Ti-doped m-ZrO2 (P21/c), 6.25 cat% Ti, clamped to the polar phase's (001) plane at -2% biaxial strain, in its own lowest orientation, one quasi-random Zr30Ti2O64 cell by HSE06 on r2SCAN+rVV10 geometries (remark: not checked against measurements) -> energy difference from the polar Pca2_1 film, E − E_film(Pca2_1) -54.4 meV per formula unit